Calculated properties

Crystal	Space group	Case	Functional	Zr Bader charge q (ground state) [e]	Zr Bader charge variation ΔQ with respect to the perfect lattice [e]
HfZrO<sub>4</sub> (HZO)	Pc	Vac<sub>Hf</sub> center, polar orthorhombic phase, Hf and Zr in alternate (001) planes, charge -4, atom: Zr with 7 O at 1.96 to 2.43 Å, 3.6 Å from the defect	r²SCAN	2.63	-0.04